First-principles data

Task: estimate the DFT-PBEsol result for Ta2WMoAl12 [Pmmm].
Answer: formation energy per atom -0.26 eV per atom

Q: What does DFT-PBEsol give for CuAuSn8 [C222, no. 21]?
A: The formation energy per atom is -0.07 eV per atom.

Q: What does PET-OMat-S (machine-learned potential) give for NbMoN2 [P-6m2]?
A: The formation energy per atom is -0.70 eV per atom.

Task: estimate the DFT-PBEsol result for RhCo3 [Pm-3m, no. 221] (remark: doubtful: it includes the strain energy of another functional's geometry).
Answer: formation energy per atom 0.08 eV per atom

Q: What does PET-OMAD-S (machine-learned potential) give for ScSnInC2 [P-4m2, no. 115]?
A: The formation energy per atom is 0.80 eV per atom.

Task: estimate the DFT-PBE result for Cu6RuPdN2 [P4/mmm, no. 123].
Answer: formation energy per atom 0.37 eV per atom

Task: estimate the WC result for LaPIn2O6 [P-3m1, no. 164] (remark: doubtful: it includes the strain energy of another functional's geometry).
Answer: formation energy per atom -1.71 eV per atom

Q: What does DFT (LDA) give for a sheet of NbMoS4?
A: The formation energy per atom is -1.16 eV per atom.

Task: estimate the DFT-PBE result for BaSrZr2O6 [R3m, no. 160].
Answer: formation energy per atom -3.27 eV per atom

Q: What does LAK give for Re3Fe3Pt2 [Amm2, no. 38] (remark: doubtful: it includes the strain energy of another functional's geometry)?
A: The formation energy per atom is 0.08 eV per atom.

Q: What does DFT-PBEsol give for Ca3SbPO8 [R3m, no. 160]?
A: The formation energy per atom is -2.51 eV per atom.

Q: What does PET-OMat-S (machine-learned potential) give for TiWMo2S8 [P3m1] (remark: doubtful: it includes the strain energy of another functional's geometry)?
A: The formation energy per atom is -0.90 eV per atom.

Task: estimate the DFT-PBEsol result for AlTaC2 [P3m1, no. 156].
Answer: formation energy per atom 0.09 eV per atom

Task: estimate the DFT-PBEsol result for VNF [Cmmm, no. 65] (remark: not the ground state).
Answer: formation energy per atom -1.43 eV per atom

Q: What does MACE-MPA-0 (machine-learned potential) give for Ir3Ag3Sb2 [P4mm, no. 99]?
A: The formation energy per atom is 0.15 eV per atom.

Task: estimate the DFT-PBEsol result for TaWO4 [Cmmm, no. 65] (remark: doubtful: it includes the strain energy of another functional's geometry).
Answer: formation energy per atom -2.25 eV per atom